amorphous-phase AlN, one He atom by r2SCAN on r2SCAN+rVV10 geometries (remark: not checked against measurements; a learned potential made the glass; in some cells counted from a lower form of the glass) → median Ea for permeation (highest transition state on the easiest route through the glass vs. the free gas, n = 5 cells) 2.49 eV, energy barrier for diffusion along the easiest path through the glass (highest point minus lowest-energy site, median of 5 supercells) 1.84 eV
a-C:H with a hydrogen content of 36 at.% (simulation cell C96H54), one He atom, at the bottleneck of one simulation cell, centered 1.75 Å from the nearest atom of the unperturbed glass, shortest guest–host contact He···H 1.84 Å by r2SCAN+rVV10 (remark: not checked against measurements; the glass is a bond-switching model) → Ea for permeation (highest transition state on the easiest route through the glass vs. the free gas) 0.24 eV, ETS − E_min for diffusion (TS: highest point of the easiest path through the glass, min: lowest-energy site) 0.28 eV, zero-point energy (ZPE) correction to the energy barrier for permeation 0.04 eV
porous organosilicate glass (SiCOH) with two methyl groups to three Si (modelled as Si27C18O45H54), one Ar atom, at one cell's bottleneck, centred 2.94 Å from the nearest atom of the undisturbed glass, closest contact Ar to H 2.98 Å by rev-vdW-DF2 on r2SCAN+rVV10 geometries (remark: not checked against measurements; the glass is a bond-switching model) → Ea for permeation (highest transition state on the easiest route through the glass vs. the free gas) -0.13 eV, ETS − E_min for diffusion (TS: highest point of the easiest path through the glass, min: lowest-energy site) 0.07 eV
glassy SiO2 of low density, one triplet O2 molecule, at one supercell's bottleneck, with a closest O–O contact of 3.12 Å and its centre 3.15 Å from the nearest atom of the empty host by rev-vdW-DF2 on r2SCAN+rVV10 geometries (remark: not checked against measurements; the glass is a bond-switching model; the search can miss sites where the gas takes an electron or reacts; the top is approximate, as no saddle converged) → Ea for permeation (highest transition state on the easiest route through the glass vs. the free gas) -0.16 eV, ETS − E_min for diffusion (TS: highest point of the easiest path through the glass, min: lowest-energy site) 0.07 eV
a-SiN:H with 20 at.% H (Si44N62H26 model), one NH3 molecule, bottleneck of the migration path in one cell (ring of 9 Si, 9 N), centred 1.7 Å from the nearest unperturbed host atom, with a shortest contact of 1.66 Å between N and H by r2SCAN on r2SCAN+rVV10 geometries (remark: not checked against measurements; the glass is a bond-switching model; for the intact gas, which may also react with the glass) → Ea for permeation (highest transition state on the easiest route through the glass vs. the free gas) 1.19 eV, ETS − E_min for diffusion (TS: highest point of the easiest path through the glass, min: lowest-energy site) 1.71 eV
low-k organosilicate glass (SiCOH) with a 1:1 CH3:Si ratio (Si22C22O33H66 supercell), one CO2 molecule, at the bottleneck of one simulation cell, centered 1.48 Å from the nearest atom of the unperturbed glass, shortest guest–host contact O···H 2.48 Å by r2SCAN on r2SCAN+rVV10 geometries (remark: not checked against measurements; the glass is a bond-switching model) → Ea for permeation (highest transition state on the easiest route through the glass vs. the free gas) 0.33 eV, ETS − E_min for diffusion (TS: highest point of the easiest path through the glass, min: lowest-energy site) 0.44 eV
a-SiOCN containing 11 at.% H (Si40O40N18C10H14 cell), one Ar atom by r2SCAN+rVV10 (remark: not checked against measurements; the glass is a bond-switching model) → median Ea for permeation (highest transition state on the easiest route through the glass vs. the free gas, n = 5 cells) 1.04 eV, zero-point-corrected permeation barrier (maximum along the most favorable pathway through the glass, referenced to the isolated gas-phase species, median of 5 simulation cells) 1.07 eV, energy barrier for diffusion along the easiest path through the glass (highest point minus lowest-energy site, median of 5 supercells) 1.33 eV, diffusion barrier including zero-point energy, from the lowest-energy site to the top of the easiest path through the glass (median over 5 cells) 1.34 eV
a-SiC:H (42 at.% H, Si40C44H60), one Ar atom, at the bottleneck of one simulation cell, centered 1.51 Å from the nearest atom of the unperturbed glass, shortest guest–host contact Ar···H 2.16 Å by PBE0-D3(BJ) on r2SCAN+rVV10 geometries (remark: not checked against measurements; the glass is a bond-switching model) → Ea for permeation (highest transition state on the easiest route through the glass vs. the free gas) 1.10 eV, ETS − E_min for diffusion (TS: highest point of the easiest path through the glass, min: lowest-energy site) 1.21 eV
amorphous-phase Si4O5N2, one triplet O2 molecule by r2SCAN on r2SCAN+rVV10 geometries (remark: not checked against measurements; a learned potential made the glass; the search can miss sites where the gas takes an electron or reacts) → median Ea for permeation (highest transition state on the easiest route through the glass vs. the free gas, n = 5 cells) 1.50 eV, energy barrier for diffusion along the easiest path through the glass (highest point minus lowest-energy site, median of 5 supercells) 1.58 eV
borophosphosilicate glass (Si28B6P4O75, B:P:Si = 3:2:14), one Cl2 molecule by rev-vdW-DF2 on r2SCAN+rVV10 geometries (remark: not checked against measurements; the glass is a bond-switching model; in some cells a lower path may be missing) → median Ea for permeation (highest transition state on the easiest route through the glass vs. the free gas, n = 5 cells) 1.36 eV, energy barrier for diffusion along the easiest path through the glass (highest point minus lowest-energy site, median of 5 supercells) 1.61 eV
amorphous-phase Al2SiO5, one triplet O2 molecule by r2SCAN+rVV10 (remark: not checked against measurements; a learned potential made the glass; the search can miss sites where the gas takes an electron or reacts) → median Ea for permeation (highest transition state on the easiest route through the glass vs. the free gas, n = 5 cells) 2.37 eV, zero-point-corrected permeation barrier (maximum along the most favorable pathway through the glass, referenced to the isolated gas-phase species, median of 5 simulation cells) 2.43 eV
hydrogenated amorphous silicon carbonitride (SiCN:H) with 21% H (modelled as Si46N32C26H28), one HCl molecule by r2SCAN on r2SCAN+rVV10 geometries (remark: not checked against measurements; the glass is a bond-switching model; for the intact gas, which may also react with the glass; may be too low, as a cell with no path isn't counted) → barrier to permeation (highest point of the easiest path through the glass, relative to the free gas, median from one cell) 1.13 eV
amorphous Si36O75H6 cell representing SiO2 with one OH per six silicon atoms, one HF molecule, at the bottleneck of one simulation cell, within a ring of 11 Si and 11 O, centered 1.67 Å from the nearest atom of the unperturbed glass, shortest contact H···O 1.47 Å by PBE0-D3(BJ) on r2SCAN+rVV10 geometries (remark: not checked against measurements; the glass is a bond-switching model) → Ea for permeation (highest transition state on the easiest route through the glass vs. the free gas) 0.24 eV, ETS − E_min for diffusion (TS: highest point of the easiest path through the glass, min: lowest-energy site) 0.93 eV
amorphous silicon oxycarbide with 9% C and no H (modelled as Si42C10O64), one Ar atom, at one cell's bottleneck, in a ring of 12 Si, 1 C and 11 O atoms, centred 2.79 Å from the nearest atom of the undisturbed glass, closest contact Ar to O 2.88 Å by PBE0-D3(BJ) on r2SCAN+rVV10 geometries (remark: not checked against measurements; the glass is a bond-switching model; the top is approximate, as no saddle converged) → Ea for permeation (highest transition state on the easiest route through the glass vs. the free gas) -0.01 eV, ETS − E_min for diffusion (TS: highest point of the easiest path through the glass, min: lowest-energy site) 0.23 eV
amorphous-phase HfAl2O5, one H2O molecule, at the bottleneck of one simulation cell, centered 1.73 Å from the nearest atom of the unperturbed glass, shortest guest–host contact H···O 1.30 Å by rev-vdW-DF2 on r2SCAN+rVV10 geometries (remark: not checked against measurements; a learned potential made the glass; for the intact gas, which may also react with the glass) → Ea for permeation (highest transition state on the easiest route through the glass vs. the free gas) 1.52 eV
amorphous HfSiO4, one H2 molecule by r2SCAN on r2SCAN+rVV10 geometries (remark: not checked against measurements; a learned potential made the glass; in some cells the top is approximate, as no saddle converged) → median Ea for permeation (highest transition state on the easiest route through the glass vs. the free gas, n = 5 cells) 0.67 eV, energy barrier for diffusion along the easiest path through the glass (highest point minus lowest-energy site, median of 5 supercells) 0.73 eV
a-SiCN:H (39 at.% H, Si36N22C28H54), one H2 molecule, at one supercell's bottleneck, with a closest H–H contact of 1.84 Å and its centre 1.96 Å from the nearest atom of the empty host by rev-vdW-DF2 on r2SCAN+rVV10 geometries (remark: not checked against measurements; the glass is a bond-switching model) → Ea for permeation (highest transition state on the easiest route through the glass vs. the free gas) 0.16 eV, ETS − E_min for diffusion (TS: highest point of the easiest path through the glass, min: lowest-energy site) 0.29 eV